Computed values

[DFT-r2SCAN] Sr2AlGeBi in P21/m: nearest-neighbor distance averaged over Bi atoms = 2.878 Å